DFT results

| Formula | Symmetry | Case | Method | Remark | Result |
|---|---|---|---|---|---|
| SiO2 on Si0.75Ge0.25(110) with the in-plane lattice parameter of the Si0.75Ge0.25 fixed to that of Si | - | Si dangling bond (backed by three Si, a centre of the Pb family) near the interface, within Si0.75Ge0.25, 0.8 Å from interface no. 2 | HISS | one site in one model; one charge is only metastable; the same calculation in HSE06 failed its lab check on Si and SiC | transition level above valence band of Si0.75Ge0.25 (0/-1) 1.17 eV |
| adsorbate-free TiN(100) paired with non-crystalline SiO2 bearing 4.1 OH per square nanometre | - | initial uptake of MoCl5 after the inhibitor pivalic acid (100 Pa; a full layer wherever it stays), precursor pressure at the surface 10 Pa | transition-state theory on optB88-vdW//r2SCAN+rVV10 (no better than guessing on published processes) | r2SCAN+rVV10 missed its lab check on sticking probabilities; first steps on ideal surfaces, not a film's selectivity; one patch of a glass that a learned potential made; the limits are for a further step that takes 1 s or no time; the slab has a lower form; this approach missed its lab check on selectivity; uptake on TiN(100) may be too low | lower limit of log10 of the uptake rate on TiN(100) over that on SiO2 (250 °C) -26.5; upper limit of log10 of the uptake rate on TiN(100) over that on SiO2 (250 °C) 12.3 |
| coherent In0.5Al0.5As/In0.5Ga0.5As(001) heterostructure with no strain relaxation in In0.5Al0.5As | - | interface no. 2 | HISS | the alloy is an ordered stand-in; not checked against measurements | conduction band offset (CBM of In0.5Al0.5As less that of In0.5Ga0.5As) 0.63 eV |
| Mg filling a single Rh vacancy 0.8 Å beneath the MnP-type RhSi(011) surface with Si termination | - | c > a > b cell setting, Mg does not stay on the site when relaxed | RPBE on rescaled rev-vdW-DF2 geometries | the same calculation in rev-vdW-DF2 missed its lab check on pure metals | substitution energy (Mg taken from solid Mg, Rh returned to solid Rh) 1.38 eV; segregation energy (from the like site 3.3 Å deep, negative if this site is favored) -0.34 eV |
| N in place of one Si atom 4.4 Å below the Si-terminated C54-TiSi2(111) surface | - | axes a < b < c, N relaxes off the site | rev-vdW-DF2 | the clean surface is partly reconstructed; metastable, as a structure with a displaced host atom lies lower | height of N above the clean surface's top atoms -5.28 Å; displacement of N from the lattice site 1.20 Å; distance from N to the nearest Si 1.81 Å; distance from N to the nearest Ti 1.92 Å; Bader charge of N -1.67 e; largest displacement of a host atom 0.19 Å |
| the gas-phase ligand exchange TiF4 + AlCl3 → TiClF3 + AlCl2F | - | - | PW6B95-D3(BJ)//ωB97X-D3(BJ) | not checked against measurements | reaction enthalpy at 298 K 2.0 kJ/mol |
| an isolated pair of neutral Be and Zr atoms | - | lowest electronic state found, head-on collision, by centre-of-mass energy | scalar-relativistic Hartree-Fock | not checked against measurements | distance of closest approach (at 1 eV) 1.950 Å; distance of closest approach (at 3 eV) 1.705 Å; distance of closest approach (at 10 eV) 1.333 Å; distance of closest approach (at 30 eV) 1.047 Å; distance of closest approach (at 100 eV) 0.777 Å; distance of closest approach (at 300 eV) 0.545 Å |
| the gas-phase reaction Ti(OtBu)4 + H2O → Ti(OH)(OtBu)3 + tBuOH | - | - | r2SCAN-D4//PBE0-D3(BJ) | not checked against measurements | reaction enthalpy at 298 K 17.7 kJ/mol |
| amorphous In-Zn-O with In:Zn = 5:1 | - | In atom (neighbours O at 2.09, 2.14, 2.14, 2.14 and 2.15 Å; nearest metal In at 3.13 Å; 5.09 Å from the defect) at an O vacancy (charge +1; the missing O was bonded to 3 In; nearest metals In at 1.9 Å, In at 2.0 Å, In at 2.1 Å, In at 3.5 Å and In at 3.8 Å) | r2SCAN meta-GGA | not checked against measurements; a learned potential made the glass; it may ionize in a larger cell; this method's Ga and In couplings were 30 to 70% too small in two measured radicals; the isotropic part lacks core polarization; this form is never the stable one in HSE06 | isotropic ¹¹⁵In hyperfine coupling 138 MHz; principal ¹¹⁵In hyperfine value (smallest in size) 136 MHz; principal ¹¹⁵In hyperfine value (middle in size) 136 MHz; principal ¹¹⁵In hyperfine value (largest in size) 142 MHz |
| clean Si(001)-(2×1) with rebonded SB steps | - | reaction C2H2(g) → C2H2* (addition to dangling bonds; one C atom bonds to each site) at the two atoms of the upper terrace's last dimer (bare Si and bare Si), 4.73 nm² supercell | rev-vdW-DF2//r2SCAN+rVV10 | not checked against measurements; the steps were kept buckled, though a level form with spins is lower in some methods | reaction energy (from the separated reactants to the product) -2.74 eV |
| hydrogenated amorphous silicon carbon nitride (SiCN:H) with 39 at.% H (model composition Si36N22C28H54) | - | reaction Si-CH3 + CH3OH → Si-OCH3 + CH4 of one molecule with one Si-CH3 bond, attack on Si bonded to 3 N and 1 C, cleaving one typical 1.86 Å bond to C that carries 3 H and 1 Si, at 109°, 112° and 113° to that bond | r2SCAN on r2SCAN+rVV10 geometries | barely checked against measurements; the glass is a bond-switching model; probably about 0.2 eV too low, to judge by coupled cluster on molecules | transition-state energy (relative to the free gas and the empty glass) 2.09 eV; activation barrier (from the molecule's lowest state beside the bond) 2.39 eV |
| a free-standing (011) film of 10 cation layers cut from monoclinic (P21/c) Hf0.5Zr0.5O2 | - | Hf and Zr in alternate planes, bare | r2SCAN on r2SCAN+rVV10 geometries | not checked against measurements | surface energy (mean of both faces) 1.7 J/m2; energy relative to the bulk monoclinic (P21/c) phase 391.1 meV per cation; magnitude of the difference between its faces' vacuum levels 0.02 eV |
| amorphous InGaZnO4 generated with a cooling rate of 3 K/ps | - | In atom (neighbours O at 2.04, 2.08, 2.17, 2.17 and 2.32 Å; nearest metal In at 3.15 Å; 4.93 Å from the defect) at an O vacancy (charge +1; the missing O was bonded to 1 In, 1 Ga and 2 Zn; nearest metals Zn at 1.9 Å, Ga at 2.0 Å, In at 2.5 Å, Zn at 2.9 Å and Ga at 3.7 Å) | HSE06 on r2SCAN geometries | not checked against measurements; a learned potential made the glass; this method's Ga and In couplings were 30 to 70% too small in two measured radicals; the isotropic part lacks core polarization; this form is never the stable one in HSE06 | isotropic ¹¹⁵In hyperfine coupling 109 MHz; principal ¹¹⁵In hyperfine value (smallest in size) 106 MHz; principal ¹¹⁵In hyperfine value (middle in size) 106 MHz; principal ¹¹⁵In hyperfine value (largest in size) 117 MHz |
| wurtzite ZnO | P63mc | Li on Zn's site next to a vacancy of Zn, in its lowest form at each charge | HSE06 hybrid DFT | the pair may not be bound; its two charges lie on unlike sites or axes; not checked against measurements | transition level above valence band (-2/-3) 2.03 eV |
| gaseous TaCl2Br⁻ | - | quartet, anion of: bromodichlorotantalum | ωB97X-D3(BJ) | - | Ta-Cl distance (center to ligand) 2.382 Å; Ta-Br distance 2.531 Å; Br-Ta-Cl angle 121 degrees; Cl-Ta-Cl angle 118 degrees |
| GaAs | F-43m, No. 216 | Mg_Ga at the Ga core of the 90° Shockley partial dislocation, Burgers vector 1/6⟨112⟩, line along ⟨110⟩, glide plane (111), core structure: glide set, with the double-period reconstruction, one defect per 16.0 Å of line | r2SCAN meta-GGA | - | distance from Mg to its nearest atom (in the bulk, charge -1) 2.54 Å; Löwdin charge of Mg (in the bulk, charge -1) 1.43 e |